Computed values

Calculations on orthorhombic ordered V₂Te₀.₅Se₀.₅ (#74) with optB88-vdW (remark: doubtful: it includes the strain energy of another functional's geometry) yield a ΔH_mix relative to V₂Se (P4/nmm) and V₂Te (P4/nmm) of -3.623 meV atom⁻¹.